First-principles data

A Zn atom (bonded to 4 O; 3.24 Å from the defect) (the higher in shift of 2 such) at an O vacancy with one H 2.2 Å away (charge -1; as H on metal; the missing O was bonded to 1 In and 3 Zn; the metals nearest to the vacant site are Zn at 1.6 Å, In at 1.9 Å, Zn at 2.1 Å, Zn at 2.2 Å and Zn at 3.2 Å) in amorphous indium zinc oxide with an atomic In:Zn ratio of 1:3 was studied in r2SCAN (remark: not checked against measurements; a learned potential made the glass; the structure isn't a minimum in HSE06; it may ionize in a larger cell; metals trap two of the electrons, and in HSE06 such forms are almost never as stable as charge +1; without the cell's charged background, about 0.2 eV higher per unit of positive charge; with the core hole its sign may differ), where its initial-state ΔBE(Zn 1s) vs. the Zn mean in the defect-free film equals 0.32 eV and its initial-state Zn 1s core-level shift (CLS) from the same atom's binding energy in the pristine structure equals 0.00 eV.